compound & symmetry & case & functional & remark & result \\
\hline
non-crystalline In–Ga–Zn oxide with [In]:[Ga]:[Zn] = 4:1:1 & - & In atom (bonded to 6 O at 2.11 to 2.46 Å), pristine structure from quench run 3 & HSE06 on r2SCAN geometries & such values missed their lab check, which had only other elements; a learned potential made the glass & quadrupole coupling C_Q of ¹¹⁵In 274 MHz \\
TaF$_{5}$ on clean NiAl(110) & - & 1.08 intact molecules per nm² & r2SCAN+rVV10 & - & net Bader charge on the adsorbate -0.91 e; work function change on adsorption 0.61 eV \\
Ga$_{5}$Rh$_{3}$ & P-1 & r²SCAN geometry, a < b < c setting & r2SCAN + Boltzmann transport with a constant mean free path & this method missed its lab check; a component's sign depends on the scattering that is assumed; the bands' parts of the mean Hall coefficient nearly cancel, so unequal scattering could change even its sign & ordinary weak-field Hall coefficient at 295 K (negative if electron-like) (averaged over directions) 0.174 ×10⁻¹⁰ m³/C \\
pseudomorphic Os on bare TiN(100) & - & - & r2SCAN+rVV10 & this method missed its lab check on wetting & energy per atom to add monolayer 1 from the unstrained bulk metal (negative if it wets) 2.41 eV; energy per atom to add monolayer 2 from the unstrained bulk metal -0.12 eV; energy per atom to add monolayer 3 from the unstrained bulk metal 0.82 eV; change in surface energy from the first monolayer, against the bulk metal 4.32 J/m²; binding energy per atom of the first monolayer against free atoms (positive if bound) 6.15 eV \\
gas-phase oxidative addition RhCp(CO) + SiH2Cl2 → RhH(SiHCl2)Cp(CO) & - & - & PBE0-D3(BJ)//ωB97X-D3(BJ) & the same calculation in ωB97M-V missed its lab check on transition metals' reaction enthalpies & reaction enthalpy at 298 K -236.5 kJ/mol \\
B2 ZnAu & Pm-3m & J ⟂ [001] within the (110) surface plane, single crystal, Fuchs-Sondheimer-type diffuse surfaces with p = 0 & r2SCAN + a Boltzmann size-effect model & not checked against measurements; its bulk resistivity comes from a calculation that missed its lab check; the phonons aren't converged; the lattice has imaginary phonons at 295 K in one or more functionals & thin-film resistivity at 295 K (5 nm thick) 16.6 μΩ cm; thin-film resistivity at 295 K (10 nm thick) 13.5 μΩ cm; thin-film resistivity at 295 K (20 nm thick) 11.9 μΩ cm \\
amorphous In-Ga-Zn oxide (In:Ga:Zn = 2:3:1) & - & O atom (bonded to 3 Ga at 1.83 to 1.96 Å), defect-free, quenched sample 2 & HSE06 on r2SCAN geometries & such values missed their lab check; a learned potential made the glass & quadrupole coupling C_Q of ¹⁷O 5.46 MHz \\
polar orthorhombic (Pca21) ZrO$_{2}$ with Ti on 9.38% of the cation sites & - & 0 GPa, Zr$_{29}$Ti$_{3}$O$_{64}$ quasirandom supercell, single configuration & r2SCAN+rVV10 & - & volume per cation site 33.60 Å³; mean polar displacement of the anions from their fluorite sites 0.259 Å \\
gaseous SnF(dmamp)⁻ & - & doublet, rearranged, anion of: (1-dimethylamino-2-methyl-2-propoxo)fluorotin & ωB97X-D3(BJ) & - & Hirshfeld charge on the Sn atom -0.09 e; Hirshfeld charge on the F atom -0.39 e; Hirshfeld spin population on the Sn atom 0.86; Hirshfeld spin population on the F atom 0.04 \\
(011) surface of antipolar orthorhombic (Pbca) ZrO2 & - & long axis a, bare, lowest termination found & r2SCAN+rVV10 & not checked against measurements & surface energy 1.95 J/m² \\
B-Ta2O5 & C2/c & Sb on Ta's site & r2SCAN & - & unpaired electrons (charge +1) 1; unpaired electrons (charge 0) 0.0; unpaired electrons (charge -2) 0.0 \\
transition state for the gas-phase abstraction reaction PtCl₂(CO)₂ + SiH₃ → PtCl(CO)₂ + SiH₃Cl & - & doublet path & ωB97X-D3(BJ) & - & magnitude of the imaginary frequency 61 cm-1; Pt-Si distance (additional bond between the two reactants) 2.42 Å; Pt-Si Mayer bond order (additional bond between the two reactants) 0.65; Cl-Si distance (additional bond between the two reactants) 3.08 Å; Cl-Si Mayer bond order (additional bond between the two reactants) 0.13; total Hirshfeld charge on the first reactant's atoms 0.03 e \\